Computed values

SiO2 on Si(111) (model 2), Si atom (bonded to 3 Si at 2.31 Å; 0.0 Å from the defect's centre; 1.5 Å into the Si from the interface) at a Si dangling bond (backed by three Si, a centre of the Pb family) (charge +1; 1.5 Å into the Si from the interface) in a stack by HSE06 (remark: one small model of the interface) => q_IAO(Si) in the ground state 0.27 e
SiO2/Si3N4 interface, added Si atom (bonded to 3 N at 1.76 to 1.79 Å and 1 Si at 2.40 Å; 6.6 Å into the amorphous Si3N4 from the interface) at interstitial Si (charge 0; 6.6 Å into the amorphous Si3N4 from the interface) in a stack by HSE06 (remark: one small model of the interface; includes a wider rearrangement of the stack; a bond of the stack has broken) => q_IAO(Si) in the ground state 1.00 e
layer of (001)-oriented m-HfO2 with an amorphous SiO2 underlayer, Si atom (bonded to 3 O at 1.60 to 1.63 Å and 1 N at 1.80 Å; bonded to the added N; 1.3 Å into the amorphous SiO2 from the interface) at an O vacancy with added N (charge +2; spin moment 1 μB; 0.3 Å into the amorphous SiO2 from the interface) in a stack by HSE06 (remark: one small model of the interface; includes a wider rearrangement of the stack; atoms move off their sites) => q_IAO(Si) in the ground state 1.73 e
HfO2/SiO2 bilayer on (001) silicon, Si atom (bonded to 1 H at 1.60 Å, 2 O at 1.67 to 1.75 Å and 2 Si at 2.32 to 2.38 Å; bonded to the added H; 0.5 Å into the Si from the Si/SiO2 interface at the channel's upper face) at interstitial H (charge -1; 0.9 Å into the Si from the Si/SiO2 interface at the channel's upper face) in a stack by HSE06 (remark: one small model of the interface) => q_IAO(Si) in the ground state 0.91 e
Hf0.5Zr0.5O2/SiO2 bilayer on (001) silicon, Si atom (bonded to 1 H at 1.45 Å and 3 O at 1.59 to 1.69 Å; bonded to the added H; 2.3 Å into the amorphous SiO2 from the SiO2/Hf0.5Zr0.5O2 interface nearest the channel's lower face) at interstitial H (charge -1; 2.5 Å into the amorphous SiO2 from the SiO2/Hf0.5Zr0.5O2 interface nearest the channel's lower face) in a stack by HSE06 (remark: one small model of the interface; atoms move off their sites) => q_IAO(Si) in the ground state 1.55 e
amorphous SiO2 film on rutile-type SnO2(101), Si atom (bonded to 4 O at 1.58 to 1.68 Å; 0.7 Å into the amorphous SiO2 from the interface) in a stack by HSE06 (remark: one small model of the interface) => q_IAO(Si) in the ground state 1.75 e